crystal; system; method; remark; isotropic component of the ⁹¹Zr hyperfine tensor [MHz]
baddeleyite (ZrO2); O self-interstitial (O_i), charge +1, spin 1/2, about C1 symmetry, nucleus: Zr with 8 O at 2.10 to 2.30 Å, 2.19 Å from the atom with the most spin; DFT-HSE06; "this charge is never the stable one; the isotropic part is numerically unsure by about 3 MHz; the isotropic part lacks core polarization"; 9.19